{"formula": "CoZrSbO6", "sg": "P42nm", "xc": "r²SCAN+U", "mean on site force constant (Co) [N/m]": 214, "mean on site force constant (Zr) [N/m]": 315, "mean on site force constant (Sb) [N/m]": 538, "mean on site force constant (O) [N/m]": 218}
{"formula": "CrN", "sg": "Cmcm", "xc": "r2SCAN", "mean on site force constant (Cr) [N/m]": 285, "mean on site force constant (N) [N/m]": 262}
{"formula": "Be2GeSiAs4", "sg": "I-4", "xc": "r2SCAN", "mean on site force constant (Be) [N/m]": 131, "mean on site force constant (Ge) [N/m]": 206, "mean on site force constant (Si) [N/m]": 223, "mean on site force constant (As) [N/m]": 191}
{"formula": "phenakite-type Li2SeO4", "xc": "r2SCAN", "mean on site force constant (Li) [N/m]": 73, "mean on site force constant (Se) [N/m]": 993, "mean on site force constant (O) [N/m]": 278}
{"formula": "SbAsTe3", "sg": "Pnma", "xc": "r²SCAN+rVV10", "mean on site force constant (Sb) [N/m]": 83, "mean on site force constant (As) [N/m]": 74, "mean on site force constant (Te) [N/m]": 76}
{"formula": "Tl2PbHfS4", "sg": "C2/c", "xc": "r²SCAN+rVV10", "mean on site force constant (Tl) [N/m]": 29, "mean on site force constant (Pb) [N/m]": 61, "mean on site force constant (Hf) [N/m]": 155, "mean on site force constant (S) [N/m]": 92}
{"formula": "Ag5(PO4)Te", "sg": "P4/nmm", "xc": "r2SCAN", "mean on site force constant (Ag) [N/m]": 61, "mean on site force constant (P) [N/m]": 885, "mean on site force constant (O) [N/m]": 290, "mean on site force constant (Te) [N/m]": 112}
{"formula": "Ba3CaIrO6", "sg": "R-3c", "xc": "r2SCAN", "mean on site force constant (Ba) [N/m]": 102, "mean on site force constant (Ca) [N/m]": 156, "mean on site force constant (Ir) [N/m]": 537, "mean on site force constant (O) [N/m]": 134}
{"formula": "TiCu2", "sg": "Cmcm", "xc": "r2SCAN", "mean on site force constant (Ti) [N/m]": 149, "mean on site force constant (Cu) [N/m]": 109}
{"formula": "C9H6N12S4Zn4", "sg": "R3m", "xc": "r²SCAN+rVV10", "mean on site force constant (Zn) [N/m]": 169, "mean on site force constant (C) [N/m]": 845, "mean on site force constant (N) [N/m]": 649, "mean on site force constant (H) [N/m]": 234, "mean on site force constant (S) [N/m]": 215}
{"formula": "FrNiAlF6", "sg": "Imma", "xc": "r²SCAN+U", "mean on site force constant (Fr) [N/m]": 33, "mean on site force constant (Ni) [N/m]": 234, "mean on site force constant (Al) [N/m]": 390, "mean on site force constant (F) [N/m]": 142}
{"formula": "BaGa2O4", "sg": "Cmc21", "xc": "r2SCAN", "mean on site force constant (Ba) [N/m]": 95, "mean on site force constant (Ga) [N/m]": 380, "mean on site force constant (O) [N/m]": 224}